Task: estimate the r²SCAN result for Pd6Au2Bi (C2/m, No. 12).
Answer: Drude plasma frequency 3.52 eV, Fermi-surface rms average of vF 4.18 ×10⁵ m/s, product of electrical resistivity ρ and carrier mean free path λ 18.6 ×10⁻¹⁶ Ω m², ωp,min 3.23 eV, highest plasma frequency ωp in any direction 3.90 eV and product of bulk resistivity and mean free path (ρ0λ) along the optimal axis 15.7 ×10⁻¹⁶ Ω m²

Q: What does r²SCAN give for BaMgZn (P2_1/c, No. 14)?
A: The Drude plasma frequency is 2.08 eV, the Fermi-surface rms average of vF is 2.83 ×10⁵ m/s, the product of electrical resistivity ρ and carrier mean free path λ is 35.5 ×10⁻¹⁶ Ω m², the ωp,min is 1.88 eV, the highest plasma frequency ωp in any direction is 2.22 eV and the product of bulk resistivity and mean free path (ρ0λ) along the optimal axis is 31.4 ×10⁻¹⁶ Ω m².

Task: estimate the r²SCAN result for NbFeGe (P4/nmm, No. 129).
Answer: Drude plasma frequency 2.53 eV, Fermi-surface rms average of vF 2.93 ×10⁵ m/s, product of electrical resistivity ρ and carrier mean free path λ 24.8 ×10⁻¹⁶ Ω m², ωp,min 2.35 eV, highest plasma frequency ωp in any direction 2.62 eV and product of bulk resistivity and mean free path (ρ0λ) along the optimal axis 22.0 ×10⁻¹⁶ Ω m²

Q: What does r²SCAN give for TiVP (Pnma)?
A: The Drude plasma frequency is 2.76 eV, the Fermi-surface rms average of vF is 3.09 ×10⁵ m/s, the product of electrical resistivity ρ and carrier mean free path λ is 21.2 ×10⁻¹⁶ Ω m², the ωp,min is 2.49 eV, the highest plasma frequency ωp in any direction is 2.92 eV and the product of bulk resistivity and mean free path (ρ0λ) along the optimal axis is 19.2 ×10⁻¹⁶ Ω m².